Computed values

| Formula | Case | Method | Remark | Result |
|---|---|---|---|---|
| Ti(CH3)(NH2)Cl3* → Ti(NH2)Cl3* + CH3* on N/Ti-terminated TiN(100) | - | RPBE//rev-vdW-DF2 | - | activation barrier from the adsorbed reactant 1.13 eV |
| flat, adsorbate-free fcc Cu(100) surface | (1×1) surface cell | PBEsol + Boltzmann transport | the same calculation in r2SCAN missed its lab check | diffuseness 1 - p of electron scattering (share of drift momentum lost, 0 if specular) 0.005; added resistivity times thickness per surface of a thick film 0.06 μΩ cm nm; diffuseness 1 - p of electron scattering (share of drift momentum lost, 0 if specular) (before relaxation) 0.004; added resistivity times thickness per surface of a thick film (if it were fully diffuse) 11.47 μΩ cm nm |
| stepped H-terminated 4H-SiC(000-1) surface with bilayer-high steps | reaction H* + H* → H2(g) (recombinative desorption) at two neighbouring atoms of a step's edge (Si-H and Si-H), 2.62 nm² supercell | r2SCAN+rVV10 | not checked against measurements | reaction energy (to the adsorbed products, before desorption) 3.09 eV |
| MnP-type NiSi(010) / C11b WSi2(110) junction | written bottom/top, 5:8 surface unit cells matched, mismatch strain up to 2.2%, each crystal twisted by 2° from the previous one (close-packed rows) | PBEsol | the same calculation in r2SCAN missed its lab check; an idealized interface | work of adhesion (between the lower NiSi and the upper WSi2) 3.50 J/m² |
| amorphous InGaZnO4 generated with a cooling rate of 270 K/ps | O atom (bonded to 2 In and 1 Ga at 1.84 to 2.11 Å), sample 7, generated by quenching, no defect introduced | r2SCAN | such values missed their lab check; a learned potential made the glass | quadrupole coupling C_Q of ¹⁷O 6.02 MHz; field-gradient asymmetry η 0.23 |
| amorphous HfO2 surface with an OH density of 6.7 nm⁻² | reaction O-H* + Hf(OtBu)4 → O-Hf(OtBu)3* + tBuOH (Hf(OtBu)4 = tetrakis(tert-butoxo)hafnium) at a full inhibitor layer of acetylacetone (enol) (bound by Hacac + OH* → C5H7O2* + H2O; 3.3 per nm²), 10 Pa gas pressure, 1.19 nm² cell | transition-state theory on optB88-vdW//r2SCAN+rVV10 | not checked against measurements; crowded by its periodic images; from a constrained structure, not a true saddle; one patch of a glass that a learned potential made; the final products' energy is unknown; with estimated vibrations | log10 of the net rate per site in s⁻¹, ignoring competing reactions (150 °C) -43.9; log10 of the net rate per site in s⁻¹, ignoring competing reactions (250 °C) -37.0; log10 of the net rate per site in s⁻¹, ignoring competing reactions (350 °C) -32.4 |
| Si-I | complex formed by interstitial Ni and a S substitutional, total spin moment of 1 μB in the +1 charge state and 0 μB in the 0 charge state, with a metastable structure in the +1 charge state | HISS | it has rearranged away from the named sites; such barriers missed their lab check, and real ones can be far lower | Marcus capture barrier (electron capture at charge +1) 0.13 eV; Marcus capture barrier (hole capture at charge 0) 0.25 eV |
| adsorbate-free monoclinic ZrO2(-111) surface | ordered monolayer of the carboxylic acid C5H10O2 (R-COOH → RCOO* + H*, R = butyl, H* on a surface anion) | optB88-vdW on rev-vdW-DF2 geometries | this kind of calculation missed its lab check | packing density with the lowest energy per molecule (out of 2.25 and 4.51) 2.25 molecules/nm² |
| a C vacancy near the interface of SiO2 on 4H-SiC(11-20) | 0.8 Å into the 4H-SiC from interface 2, at a site bonded to 1 O + 3 Si | r2SCAN | one site in one model; shallow levels aren't counted; the defect moves or rebonds away from this site; includes a wider rearrangement of the stack; a charge may be bound only by the small cell | stable charge with the Fermi level at the VBM of 4H-SiC 2 e; stable charge with the Fermi level at the CBM of 4H-SiC -3 e |
| single Si vacancy in the near-interface region of HfO2 on (001)-oriented Si | Si region, 4.6 Å from its upper (001) boundary with HfO2 (interface no. 1), 4 Si in the site's first coordination shell | HSE06 | one site in one model; the defect moves or rebonds away from this site | net spin moment (charge state 0) 0.00 μB; shortest distance across the vacancy, Si-Si (charge state 0) 2.34 Å |
| one Mg atom on free-standing monolayer h-BN with a divacancy | at the transition state for passing through | r2SCAN+rVV10 | - | deformation energy of the sheet 1.11 eV |
| monolayer of SnSe2 stacked on an identically oriented ZrSe2 monolayer in the AbC BcA arrangement | site order bottom to top, uppercase = anion, coherently strained layers | HSE06-D3(BJ) on r2SCAN+rVV10 geometries | not checked against measurements; sensitive to the layer spacing, which this method didn't relax | energy relative to AbC AbC stacking 29.23 meV per unit cell |